formula & space group & case & method & remark & result \\
\hline
gallium arsenide & F$\bar{4}$3m, No. 216 & intrinsic SF on (111), under 2% compressive biaxial strain in the plane & LDA on r2SCAN geometries & not checked against measurements & fault energy per unit area 36.7 mJ/m² \\
aluminum nitride & P6$_{3}$mc, No. 186 & IDB* inversion domain boundary on (10$\bar{1}$0), under 2% tensile biaxial strain in the plane & PBEsol on r2SCAN geometries & not checked against measurements & fault energy per unit area 182 mJ/m² \\
silicon carbide & F$\bar{4}$3m, No. 216 & (111) coherent twin boundary, a rotation twin, under 3% compressive strain along the plane's normal, counting the work against that constant stress & DFT-r2SCAN & not checked against measurements & fault energy per unit area 10.4 mJ/m² \\
silicon & Fd$\bar{3}$m, No. 227 & (111) coherent twin boundary, with 2×10²⁰ free holes per cm³ & HSE06 on r2SCAN geometries & not checked against measurements; the cell has little or no gap & fault energy per unit area 17.9 mJ/m² \\
rhenium & P6$_{3}$/mmc, No. 194 & I$_{1}$ stacking fault on (0001), under 3% tensile strain along the plane's normal, counting the work against that constant stress & DFT-r2SCAN & not checked against measurements & fault energy per unit area 39.4 mJ/m² \\
cadmium telluride & F$\bar{4}$3m, No. 216 & (111) coherent twin boundary, a rotation twin, under 3% compressive strain along the plane's normal, counting the work against that constant stress & HSE06 on r2SCAN geometries & not checked against measurements & fault energy per unit area 6.2 mJ/m² \\
ZnS & F-43m & coherent twin boundary on (111), a rotation twin, with 10×10²⁰ free holes per cm³ & HSE06 on r2SCAN geometries & not checked against measurements; the cell has little or no gap & fault energy per unit area 2.8 mJ/m² \\
zinc selenide & F$\bar{4}$3m, No. 216 & (111) coherent twin boundary, a rotation twin, with 10×10²⁰ free electrons per cm³ & DFT-r2SCAN & not checked against measurements & fault energy per unit area 13.8 mJ/m² \\
intrinsic stacking fault on the (111) plane of an fcc Ag$_{0.5}$Pd$_{0.5}$ random solid solution & - & without segregation & PBEsol on r2SCAN geometries & the same calculation in r2SCAN missed its lab check & stacking fault energy 67.6 mJ/m² \\
aluminum arsenide & F$\bar{4}$3m, No. 216 & intrinsic SF on (111), with 10×10²⁰ free holes per cm³ & DFT-r2SCAN & not checked against measurements & fault energy per unit area 22.8 mJ/m² \\
GaP & P63mc & inversion domain boundary of the type IDB* on (11-20) & LDA on r2SCAN geometries & not checked against measurements & fault energy per unit area 306 mJ/m² \\
zinc telluride & F$\bar{4}$3m, No. 216 & intrinsic SF on (111), with 2×10²⁰ free electrons per cm³ & HSE06 on r2SCAN geometries & not checked against measurements & fault energy per unit area 19.0 mJ/m² \\
indium arsenide & F$\bar{4}$3m, No. 216 & (112) APB, after sliding sideways from the ideal structure, mean of two inequivalent boundaries & PBEsol on r2SCAN geometries & not checked against measurements; the two boundaries charge each other, so it depends on their spacing & fault energy per unit area 501 mJ/m² \\
germanium & P6$_{3}$/mmc, No. 194 & prismatic SF lying in the (11$\bar{2}$0) plane, with a shift of 1/2[1-101] & PBEsol on r2SCAN geometries & not checked against measurements & fault energy per unit area 440 mJ/m² \\
AlSb & F-43m & antiphase boundary on (110), with 10×10²⁰ free holes per cm³ & LDA on r2SCAN geometries & not checked against measurements & fault energy per unit area 353 mJ/m² \\
copper & Fm$\bar{3}$m, No. 225 & intrinsic SF on (111), in a short supercell & DFT-r2SCAN & this method missed its lab check on alloys & fault energy per unit area 48.1 mJ/m² \\
boron nitride & F$\bar{4}$3m, No. 216 & (110) APB, after sliding sideways from the ideal structure, under 3% compressive strain along the plane's normal, counting the work against that constant stress & PBEsol on r2SCAN geometries & not checked against measurements & fault energy per unit area 6013 mJ/m² \\
aluminum & Fm$\bar{3}$m, No. 225 & (111) coherent twin boundary, under 2% compressive biaxial strain in the plane & LDA on r2SCAN geometries & not checked against measurements & fault energy per unit area 53.7 mJ/m² \\
silver & Fm$\bar{3}$m, No. 225 & intrinsic SF on (111), under 3% compressive strain along the plane's normal, counting the work against that constant stress & RPBE on r2SCAN geometries & not checked against measurements & fault energy per unit area 23.9 mJ/m² \\
intrinsic stacking fault on the (111) plane of an fcc Cu$_{0.917}$Zn$_{0.083}$ random solid solution & - & without segregation & DFT-r2SCAN & this method missed its lab check & stacking fault energy 28.8 mJ/m² \\
TiAl & P4/mmm & superlattice intrinsic stacking fault on (111), with a shift of 1/6[11-2], under 3% compressive strain along the plane's normal, counting the work against that constant stress & DFT-r2SCAN & this method missed its lab check; a lower, probably false magnetic state was set aside & fault energy per unit area 168 mJ/m² \\
C & Fd-3m & coherent twin boundary on (111), under 3% compressive strain along the plane's normal, counting the work against that constant stress & HSE06 on r2SCAN geometries & not checked against measurements & fault energy per unit area 257 mJ/m² \\